Calculated properties

* beryllium zinc telluride (BeZn4Te5) (I-4): PET-MAD-S 1.6 (machine-learned potential) second-order elastic constant C44 35.82 GPa, Hill-averaged Poisson ratio 0.270, longitudinal wave velocity of the polycrystalline aggregate 3.912 km s⁻¹, transverse wave speed cT in a polycrystalline solid 2.197 km s⁻¹, Debye temperature from elastic constants 241.8 K
* Li3TaSSe3 (R3m): SevenNet-0 (machine-learned potential) second-order elastic constant C44 10.54 GPa, Hill-averaged Poisson ratio 0.253, longitudinal wave velocity of the polycrystalline aggregate 2.644 km s⁻¹, transverse wave speed cT in a polycrystalline solid 1.521 km s⁻¹, Debye temperature from elastic constants 162.5 K
* intermetallic Sc5Co4In (P4/mmm): DFT-LDA (remark: doubtful) second-order elastic constant C44 54.40 GPa, Hill-averaged Poisson ratio 0.306, longitudinal wave velocity of the polycrystalline aggregate 5.523 km s⁻¹, transverse wave speed cT in a polycrystalline solid 2.920 km s⁻¹, Debye temperature from elastic constants 390.7 K
* Fe2PtCo2NiGa2 (P-4m2): SevenNet-l3i5 (machine-learned potential) second-order elastic constant C44 70.20 GPa, Hill-averaged Poisson ratio 0.379, longitudinal wave velocity of the polycrystalline aggregate 4.736 km s⁻¹, transverse wave speed cT in a polycrystalline solid 2.088 km s⁻¹, Debye temperature from elastic constants 302.0 K
* intermetallic TiAg5 (P4/mmm): EAM (force field) second-order elastic constant C44 45.99 GPa, Hill-averaged Poisson ratio 0.368, longitudinal wave velocity of the polycrystalline aggregate 3.914 km s⁻¹, transverse wave speed cT in a polycrystalline solid 1.787 km s⁻¹, Debye temperature from elastic constants 231.9 K
* barium platinum bismuth oxide (BaPtBiO6) (P312): SevenNet-0 (machine-learned potential) second-order elastic constant C44 30.63 GPa, Hill-averaged Poisson ratio 0.337, longitudinal wave velocity of the polycrystalline aggregate 4.175 km s⁻¹, transverse wave speed cT in a polycrystalline solid 2.069 km s⁻¹, Debye temperature from elastic constants 268.7 K
* B2PAs (I-42d): PET-MAD-S 1.6 (machine-learned potential) second-order elastic constant C44 163.9 GPa, Hill-averaged Poisson ratio 0.146, calculated Vickers hardness (empirical relation) 20.78 GPa, longitudinal wave velocity of the polycrystalline aggregate 8.897 km s⁻¹, transverse wave speed cT in a polycrystalline solid 5.726 km s⁻¹, Debye temperature from elastic constants 804.1 K
* ruthenium cobalt silicide (Ru2Co3Si10) (R-3m): MACE-MPA-0 (machine-learned potential) second-order elastic constant C44 49.68 GPa, Hill-averaged Poisson ratio 0.411, longitudinal wave velocity of the polycrystalline aggregate 6.402 km s⁻¹, transverse wave speed cT in a polycrystalline solid 2.483 km s⁻¹, Debye temperature from elastic constants 349.2 K
* Ag9Cu (P4/m): EAM (force field) second-order elastic constant C44 50.93 GPa, Hill-averaged Poisson ratio 0.364, longitudinal wave velocity of the polycrystalline aggregate 3.877 km s⁻¹, transverse wave speed cT in a polycrystalline solid 1.793 km s⁻¹, Debye temperature from elastic constants 235.4 K
* Fe7Pt (P4/mmm): EAM (force field) second-order elastic constant C44 128.7 GPa, Hill-averaged Poisson ratio 0.310, longitudinal wave velocity of the polycrystalline aggregate 5.543 km s⁻¹, transverse wave speed cT in a polycrystalline solid 2.908 km s⁻¹, Debye temperature from elastic constants 428.1 K
* Mn6O (P-31m): PET-OMat-S (machine-learned potential) (remark: doubtful: it relaxed to a cell whose proportions differ from the given one's by over 8%) second-order elastic constant C44 29.92 GPa, Hill-averaged Poisson ratio 0.256, longitudinal wave velocity of the polycrystalline aggregate 4.568 km s⁻¹, transverse wave speed cT in a polycrystalline solid 2.614 km s⁻¹, Debye temperature from elastic constants 336.2 K
* WMn2Zn (P4/mmm): r²SCAN (remark: doubtful) second-order elastic constant C44 92.82 GPa, Hill-averaged Poisson ratio 0.241, longitudinal wave velocity of the polycrystalline aggregate 4.518 km s⁻¹, transverse wave speed cT in a polycrystalline solid 2.637 km s⁻¹, Debye temperature from elastic constants 358.7 K
* Ag4Pt (R-3m): MACE-MPA-0 (machine-learned potential) second-order elastic constant C44 24.55 GPa, Hill-averaged Poisson ratio 0.354, longitudinal wave velocity of the polycrystalline aggregate 3.597 km s⁻¹, transverse wave speed cT in a polycrystalline solid 1.711 km s⁻¹, Debye temperature from elastic constants 221.9 K
* potassium nickel hydride (K2NiH4) (I4/mmm): PET-OMat-S (machine-learned potential) second-order elastic constant C44 4.62 GPa, Hill-averaged Poisson ratio 0.296, longitudinal wave velocity of the polycrystalline aggregate 3.591 km s⁻¹, transverse wave speed cT in a polycrystalline solid 1.933 km s⁻¹, Debye temperature from elastic constants 247.4 K
* zirconium copper germanide (ZrCuGe) (P4/nmm): MACE-MPA-0 (machine-learned potential) second-order elastic constant C44 65.24 GPa, Hill-averaged Poisson ratio 0.270, longitudinal wave velocity of the polycrystalline aggregate 5.109 km s⁻¹, transverse wave speed cT in a polycrystalline solid 2.870 km s⁻¹, Debye temperature from elastic constants 373.0 K
* intermetallic Pt3Ni5 (P4/mmm): PET-OMat-S (machine-learned potential) second-order elastic constant C44 119.3 GPa, Hill-averaged Poisson ratio 0.320, longitudinal wave velocity of the polycrystalline aggregate 4.757 km s⁻¹, transverse wave speed cT in a polycrystalline solid 2.449 km s⁻¹, Debye temperature from elastic constants 349.7 K